Computed values

Within DFT (r2SCAN), ZnSc$_6$Se$_5$ (C2/m) is found to have a states at the Fermi level of 0.37 per eV per atom. Within DFT (r2SCAN), NiCo$_{16}$FeS$_{16}$ (P4/mmm) is found to have a states at the Fermi level of 0.30 per eV per atom.